Computed values

[SG4] Au2Ag2SnBi in I4mm, (100) surface, 4.1 Å film (remark: doubtful): density of states within about 0.2 eV of the Fermi level = 0.399 states/eV per atom